At the PBEsol ΔSCF on r2SCAN+rVV10 geometries level, an I atom (in I3Ti; bonded to Ti, and to Hf of the surface) of reacted TiI4 (split into I3Ti (on Hf and O) and I (on Hf)) on clean m-HfO$_{2}$($\bar{1}$11) (surface concentration Γ = 0.76 nm⁻²) (remark: not checked against measurements; other products may be lower) shows a core-level I 3d5/2 binding-energy shift (relative to I bonded to Ti in gaseous titanium tetraiodide) of -1.37 eV.